Formula; Symmetry; Theory; Result
Ba2Se2S; I41md, #109; r2SCAN+rVV10; "density 5.18 g/cm³; energy above competing phases 24 meV/atom; cohesive energy 4.53 eV/atom"
YScB4C2; Immm, #71; r²SCAN; "density 3.87 g/cm³; cohesive energy 6.51 eV/atom; states at Fermi level 0.292 per eV per atom"